- Co_W–H_ad defect pair in a free-standing trigonal-prismatic (2H) WS2 monolayer: r2SCAN+rVV10 (remark: a lower bound, as the guest's own compounds aren't counted; not checked against measurements) formation energy in the neutral charge state (W-rich limit, μ_Co from hcp Co, μ_H from H2 gas) 3.57 eV, formation energy in the neutral charge state (S-rich limit, μ_Co from hcp Co, μ_H from H2 gas) 1.02 eV